Simulation summary

r2SCAN predicts that a neutral Vac_Ca center (12-fold site) in Ca6ZnAl (C2/m, No. 12) (periodic cell with 32 atoms) has a D(E) averaged from about 0.4 eV below to about 0.4 eV above EF of 0.807 states/eV per atom.
r2SCAN predicts that a neutral C vacancy (next to 3 Hf and 3 Nb) in Hf2Nb2C3 (P-1) (35-atom cell) has a D(E) averaged from about 0.4 eV below to about 0.4 eV above EF of 0.356 states/eV per atom.
r2SCAN+rVV10 gives a Sn_Al center in Hf2PdAl3 (P6_3/mmc, No. 194) (substitution level 1/18) a substitution energy of 0.67 eV.
r2SCAN gives the RhPd(11-20) surface (P3m1, No. 156) (8.1 Å thick film) a γ_surf of 2.09 J m-2.
r2SCAN+SOC predicts that the Y2ScZr3N6(0 1 0) surface (C2/m, No. 12) (9.8 Å thick film) has a D(E) averaged from about 0.2 eV below to about 0.2 eV above EF of 0.450 states/eV per atom.
mTASK gives a sheet of ordered MoS0.5Te1.5 (Pmn2_1, No. 31) (1 monolayer) (remark: doubtful) an E_vac − E_CBM of 3.24 eV.
r2SCAN gives the (11-20) surface of AlB2-type BaGa2 (P6/mmm) (13.1 Å film) a work function Φ of 3.12 eV.
PBEsol predicts that the W2B3(0 1 0) surface (Imm2, No. 44) (12.3 Å thick film) has a D(E) averaged from about 0.2 eV below to about 0.2 eV above EF of 0.411 states/eV per atom.
HSE06 predicts that the Ca5ZnIn4(1 1 0) surface (P4/mmm, No. 123) (8.0 Å thick film) (remark: doubtful: the cells may differ in a second way, such as a distortion that only some of them made, so their differences needn't come from the stated change) has a D(E) averaged from about 0.2 eV below to about 0.2 eV above EF of 0.550 states/eV per atom.
HSE06 gives Pd4Ni4Pt (I4/mmm) a formation energy of -0.20 eV per atom.
r2SCAN gives TaNi2Ga (Fm-3m, No. 225) a calculated bandgap of 0.00 eV.
PET-OMat-S (machine-learned potential) gives the Sc3SiSe2(0 1 0) surface (Immm, No. 71) (10.8 Å thick film) a γ_surf of 0.53 J m-2.
TM predicts that the ordered Sn0.4Ge0.6Se0.2Te0.8(1 0 0) surface (Imm2, No. 44) (4.2 Å thick film) has an E_vac − E_CBM of 4.05 eV.
r2SCAN+rVV10 predicts that a sheet of AuSb2S2 (P2_1/m, No. 11) (1 monolayer) has a work function Φ of 5.50 eV.
PET-MAD-S 1.6 (machine-learned potential) gives Ti3GaC (C2/m, No. 12) a lowest optical phonon frequency at Γ (imaginary shown as negative) of 116.2 1/cm.
TM gives a W_Nb center (site 2 of 2) in Ti5Nb3CN7 (Cm, No. 8) (substitution level 1/6) a D(E) averaged from about 0.4 eV below to about 0.4 eV above EF of 0.399 states/eV per atom.
LDA gives AgIn8 (I4/mmm, No. 139) a D(E) averaged from about 0.2 eV below to about 0.2 eV above EF of 0.456 states/eV per atom.
vdW-DF-cx gives In2SbAsS6Se2 (P1) an orientationally averaged effective hole mass (harmonic average) of 1.063 mₑ.
r2SCAN gives a neutral Va_Si center in V2MoSi (P4_2/mmc, No. 131) (relative to the pure elements, supercell of 32 atoms) a ΔEf of 5.37 eV.
r2SCAN predicts that a neutral Vac_Te center (next to 2 Hg, 1 Pb and 3 Sn) in Pb2Sn3HgTe6 (P-1, No. 2) (relative to the pure elements, supercell of 36 atoms) has a ΔEf of 0.51 eV.
GAM predicts that ordered Cd0.6Zn0.4Se (Cm, No. 8) has a mean atomic volume of 28.7 Å3/atom.
PET-OMat-S (machine-learned potential) gives a Se_C center (next to 6 Cr) in TaCrGaC (P-3m1, No. 164) (substitution level 1/8) a substitution energy of 2.17 eV.
HSEsol gives a (10-10) film of TiV2 (about 13 Å thick) a calculated bandgap of 0.00 eV.
PBEsol predicts that the Ti7Nb3(1 1 0) surface (C2/m, No. 12) (13.0 Å thick film) has a ⟨dNN⟩ of 2.655 Å, a film thickness t from the outermost nuclear positions of 11.57 Å and a closest atom–atom distance of 2.536 Å.